| Compound | Space group | System | Theory | Remark | Result |
|---|---|---|---|---|---|
| Ca4 O19 Ta6 | I23, No. 197 | - | r²SCAN | - | formation energy -3.19 eV per atom |
| Dion–Jacobson RbNdTa2O7 | P4/mmm, No. 123 | - | r²SCAN | has imaginary modes | electronic permittivity 3.83; refractive index 1.96; birefringence 0.137; reflectance below the gap 0.105; electronic polarisability 19.4 Å³ per formula unit; highest polar longitudinal frequency 920 cm-1 |
| B1 Cu2 Ga1 S4 | I-4, No. 82 | - | r²SCAN | - | vibrational free energy (50 K) 51 meV/atom; vibrational free energy (100 K) 49 meV/atom; vibrational free energy (200 K) 36 meV/atom; vibrational free energy (298 K) 14 meV/atom; vibrational free energy (600 K) -91 meV/atom; vibrational free energy (1000 K) -287 meV/atom |
| Ga2 S4 Zn1 | P-42m, No. 111 | n-type carriers | HSE06 + SOC | - | highest power factor over relaxation time (with a coefficient of at least 100 microvolt per K, 300 K) 1.9 ×10¹⁰ W/(m K² s); highest power factor over relaxation time (with a coefficient of at least 100 microvolt per K, 600 K) 7.3 ×10¹⁰ W/(m K² s); highest power factor over relaxation time (with a coefficient of at least 100 microvolt per K, 900 K) 30 ×10¹⁰ W/(m K² s) |
| In2 S1 Sn1 | I-42d, No. 122 | - | r2SCAN+rVV10 | - | mean on site force constant (In) 104 N/m; mean on site force constant (Sn) 139 N/m; mean on site force constant (S) 88 N/m |
| L21 Au2HfIn | - | - | r²SCAN | - | superconducting temperature at other mu star (0.10) 0.67 K; superconducting temperature at other mu star (0.16) 0.17 K |
| BaSr(CO3)2 | C2/c | - | r²SCAN | - | rms displacement along one axis at 0 K (Ba) 0.039 Å; rms displacement along one axis at 0 K (Sr) 0.041 Å; rms displacement along one axis at 0 K (C) 0.054 Å; rms displacement along one axis at 0 K (O) 0.068 Å |
| Cu1 F1 O2 | C222_1, No. 20 | at 300 kelvin | r2SCAN+rVV10 | - | frequency below which heat is carried (50%) 80 cm-1; frequency below which heat is carried (90%) 182 cm-1 |
| Ag1 Cu1 F6 | P312, No. 149 | - | r²SCAN | - | mean on site force constant (Ag) 347 N/m; mean on site force constant (Cu) 371 N/m; mean on site force constant (F) 120 N/m |
| Mn1 O6 Sr2 W1 | P2_1/c, No. 14 | at 300 kelvin | r2SCAN+U | - | lattice thermal conductivity within one 100 nm grain (a) 2.1 W/(m K); lattice thermal conductivity within one 100 nm grain (b) 2.0 W/(m K); lattice thermal conductivity within one 100 nm grain (c) 2.3 W/(m K) |
| Ag1 La1 S1 Se2 Sr1 | Cmcm, No. 63 | - | r2SCAN + SOC | - | undoped Seebeck coefficient (a, 900 K) -428 μV/K; undoped Seebeck coefficient (b, 900 K) -91 μV/K; undoped Seebeck coefficient (c, 900 K) -507 μV/K |
| P6 Pt4 Sr1 | C2/c, No. 15 | - | r²SCAN | - | static dielectric constant 19.8 |